With PET-OMat-S (machine-learned potential), we obtain for hexagonal In2Ti6P (#189) a K0 of 107 GPa.